Calculated properties

a bilayer with MoSi₂N₄ on top of WSe₂ was studied in r²SCAN+rVV10 with HSE06 band edges (remark: this method failed a lab check: barrier for holes), where its VBO (WSe₂ − MoSi₂N₄) equals 0.769 eV.
P63/mmc NiSb(10-10) on P-43m Cu3NbSe4(100) was studied in r²SCAN+rVV10 with HSE06 band edges (remark: this method failed a lab check: a barrier's change between two metals on one substrate), where its electron Schottky barrier equals 1.27 eV and its hole Schottky barrier equals 0.883 eV.
F-43m ZnTe(110) on Pnma SrZnO2(001), fit 2 was studied in r²SCAN+rVV10, where its work of separation per unit area equals 1.19 J/m², its minimum interfacial distance equals 1.97 Å and its potential step due to the interface dipole equals 1.26 eV.
P6₃/mmc Cd (101̄1) on top of F4̄3m CdS (110) was studied in r²SCAN+rVV10 with HSE06 band edges (remark: this method failed a lab check: a barrier's change between two metals on one substrate), where its electron Schottky barrier equals 0.301 eV and its hole Schottky barrier equals 1.81 eV.